Simulation summary

* Er-substituted Pbca ZrO$_2$ (antipolar orthorhombic), Er/(all cations) = 6.25%, compensating O vacancy site fraction = 1.56%, coherent with the (111) plane of the polar phase at +2% biaxial strain, in its own most stable orientation, one SQS supercell (Zr$_{30}$Er$_2$O$_{63}$): DFT (PBEsol) (remark: not checked against measurements) shortest pseudocubic lattice parameter 5.087 Å, intermediate pseudo-cubic cell parameter 5.138 Å, longest cell edge in the pseudocubic setting 5.292 Å
* Y,H-codoped monoclinic HfO$_2$ (P21/c) with Y on 6.25% of cation sites and H on 3.12% of anion sites, stress-free, Hf$_{30}$Y$_2$O$_{62}$H$_2$ SQS supercell, one configuration: DFT (LDA) (remark: not checked against measurements) shortest pseudocubic lattice parameter 5.072 Å, intermediate pseudo-cubic cell parameter 5.141 Å, longest cell edge in the pseudocubic setting 5.237 Å